According to r2SCAN+U, MnCuSr$_3$O$_6$ (C2/c, monoclinic) has a nearest neighbours (Mn–O) of 1.91 Å, a nearest neighbours (Cu–O) of 2.00 Å and a nearest neighbours (Sr–O) of 2.45 Å.

At the r2SCAN meta-GGA level, CdPdLi (P3m1, trigonal) shows a reflectance (450 nm) of 53 %, a reflectance (550 nm) of 60 %, a reflectance (633 nm) of 60 % and a reflectance (650 nm) of 61 %.

According to r2SCAN meta-GGA, Ti$_3$CSb (Cmcm, orthorhombic) has a volume of 15 Å³/atom.

At the r2SCAN meta-GGA level, Na2MoF8 (P1) shows an electrons per atom (filled shells, Mo 4d) of 2.9, a band centre from the valence band top (filled shells, Mo 4d) of -4.61 eV, an electrons per atom (filled shells, F 2p) of 5.5 and a band centre from the valence band top (filled shells, F 2p) of -2.07 eV.

According to r2SCAN+U, Ni5(Se2O5)2(HSeO3)2Cl4 (C2/c) has a magnetisation of 0.045 T.

According to r2SCAN meta-GGA, Nb$_2$Se$_3$ (C2/m, monoclinic) has an elastic constant (C44) of 60.7 GPa, an elastic constant (C55) of 40.1 GPa, an elastic constant (C66) of 51.1 GPa, an elastic constant (C15) of -14.9 GPa, an elastic constant (C25) of -25.7 GPa and an elastic constant (C35) of -30.3 GPa.

According to r2SCAN+U, FeAgF$_4$ (Pmna, orthorhombic) has a nearest neighbours (Fe–F) of 1.88 Å and a nearest neighbours (Ag–F) of 2.19 Å.

At the r2SCAN+rVV10 level, PdCu$_2$Te$_6$ (P$\bar{3}$1m, trigonal) shows a shear modulus of 25.8 GPa, a Young's modulus of 69.2 GPa, a Poisson ratio of 0.34, a density of 7.79 g/cm³, a hydrostatic bulk modulus of 72.2 GPa and a universal anisotropy index of 1.1.

At the r2SCAN meta-GGA level, Cr$_2$WSi$_6$ (C222, orthorhombic) shows a distance to the next valence band of 0.70 eV.

According to r2SCAN+rVV10, Zn$_2$Au$_4$Sr$_2$Ba$_3$ (P$\bar{3}$m1, trigonal) has a mean Bader charge (Ba) of 1.25 e, a mean Bader charge (Sr) of 0.98 e, a mean Bader charge (Au) of -1.40 e and a mean Bader charge (Zn) of -0.06 e.

At the r2SCAN meta-GGA level, GaCo$_5$La$_{12}$ (C2/m, monoclinic) shows a formation energy of -0.1 eV/atom.

According to r2SCAN meta-GGA, Tb$_5$Si$_3$C (P6$_3$/mcm, hexagonal) has a permittivity at 633 nm (ε1) of 7.2 and a permittivity at 633 nm (ε2) of 14.

According to r2SCAN meta-GGA, MnTa$_3$B$_7$ (Cmcm, orthorhombic) has an electrons per atom (filled shells, Ta 5d) of 3.9, a band centre from the Fermi level (filled shells, Ta 5d) of -4.54 eV, an electrons per atom (filled shells, Mn 3d) of 5.9, a band centre from the Fermi level (filled shells, Mn 3d) of -2.52 eV, an electrons per atom (filled shells, B 2p) of 2.6 and a band centre from the Fermi level (filled shells, B 2p) of -6.35 eV.

At the r2SCAN shifted to the HSE06 gap level, HfCrCuS$_4$ (Imma, orthorhombic) shows a refractive index at long wavelengths of 3.11, an electronic permittivity of 9.67, a refractive index at 589 nm of 3.64, a birefringence at long wavelengths of 0.110, a birefringence at 589 nm of 0.463 and an onset of direct absorption at 1 per μm of 1.16 eV.

According to HSE06 hybrid DFT, BaInCl3 (P21/m) has a theoretical least direct gap of 4.11 eV and a theoretical band gap with spin-orbit coupling of 4.03 eV.

At the r2SCAN meta-GGA level, Sr2Pt4ZnIn3 (P-4m2) shows a states at the Fermi level per eV per atom of its element (Sr 4d) of 0.34, a states at the Fermi level per eV per atom of its element (Pt 5d) of 0.26, a states at the Fermi level per eV per atom of its element (Zn 3d) of 0.007, a states at the Fermi level per eV per atom of its element (In 5s) of 0.089 and a states at the Fermi level per eV per atom of its element (In 5p) of 0.52.

At the r2SCAN+rVV10 level, TaAg$_3$F$_8$ (C222, orthorhombic) shows an energy above hull of 161 meV/atom, a cohesive energy of 4.31 eV/atom, a density of 5.49 g/cm³ and a formation energy with spin-orbit coupling of -2.233 eV/atom.

At the r2SCAN+U+rVV10 level, OsFe$_2$Br$_8$ (C2/m, monoclinic) shows a formation energy of -0.5 eV/atom.

At the r2SCAN meta-GGA level, MgAg$_2$TeS$_4$ (Imma, orthorhombic) shows a states at the Fermi level of 0.057 per eV per atom.

According to r2SCAN+rVV10, RbLiYI5 (C2/c) has a quadrupole coupling size (Li) of 0.022 MHz, a highest NQR line (Li) of 0.012 MHz, a field gradient Vzz (Y) of 2.15 ×10²¹ V/m² and a field gradient's asymmetry (Y) of 0.66.

At the r2SCAN meta-GGA level, Ca2TiSnSi2O10 (P-1) shows an elastic constant (C11) of 227 GPa, an elastic constant (C12) of 93.1 GPa, an elastic constant (C13) of 93.1 GPa, an elastic constant (C22) of 247 GPa, an elastic constant (C23) of 76.3 GPa and an elastic constant (C33) of 224 GPa.

According to r2SCAN + spin-orbit coupling, C$_{16}$H$_{12}$O$_3$ (P2$_1$, monoclinic) has a valence spin splitting of 0.00 meV and a conduction spin splitting of 0.00 meV.

At the r2SCAN meta-GGA level, CuNiCoSi (F$\bar{4}$3m, cubic) shows a states at the Fermi level per eV per atom of its element (Co 3d) of 0.38, a states at the Fermi level per eV per atom of its element (Ni 3d) of 0.27, a states at the Fermi level per eV per atom of its element (Cu 3d) of 0.12 and a states at the Fermi level per eV per atom of its element (Si 3p) of 0.19.

At the r2SCAN meta-GGA level, Cu$_3$CoLa$_2$ (Pmm2, orthorhombic) shows an elastic constant (C44) of 2.2 GPa, an elastic constant (C55) of 17.5 GPa and an elastic constant (C66) of 17.0 GPa.

According to r2SCAN + spin-orbit coupling, Ca$_2$BO$_3$Cl (P2$_1$/c, monoclinic) has a valence spin splitting of 0.00 meV, a valence spin splitting coefficient α of 0.00 eV Å, a conduction spin splitting of 0.00 meV and a conduction spin splitting coefficient α of 0.00 eV Å.

According to r2SCAN meta-GGA, Zn$_5$Cu$_4$V (P4/mmm, tetragonal) has a resistivity times mean free path along worst axis of 23.1 ×10⁻¹⁶ Ω m².

According to r2SCAN meta-GGA, FeMn$_2$MgC (P4/mmm, tetragonal) has an electrons per atom (filled shells, Mn 3d) of 5.7, a band centre from the Fermi level (filled shells, Mn 3d) of -2.69 eV, an electrons per atom (filled shells, Fe 3d) of 6.7, a band centre from the Fermi level (filled shells, Fe 3d) of -2.53 eV, an electrons per atom (filled shells, C 2p) of 3.7 and a band centre from the Fermi level (filled shells, C 2p) of -4.71 eV.

According to r2SCAN meta-GGA, AgCu$_2$Sc$_2$ (P4/mbm, tetragonal) has a formation energy of -0.2 eV/atom.

According to r2SCAN+rVV10, SnAu$_2$Te$_3$ (Imm2, orthorhombic) has a states at the Fermi level of 0.18 per eV per atom.

According to r2SCAN meta-GGA, Y$_8$SiP$_3$Se$_4$ (R$\bar{3}$m, rhombohedral) has a band centre from the Fermi level (filled shells, Se 4p) of -4.65 eV.

According to HSE06 hybrid DFT, ScCuSrTe$_3$ (Cmcm, orthorhombic) has a theoretical band gap of 0.9 eV.

According to r2SCAN meta-GGA, Al$_2$W$_3$V$_3$ (R32, rhombohedral) has a sizes of spin moments (with spin-orbit coupling, V) of 0.26 μB and a net spin moment (with spin-orbit coupling) of 0.86 μB per formula unit.